Calculations on SrIr3Ge2 (P6/mmm) with r2SCAN yield a DOS at EF of 0.39 per eV per atom.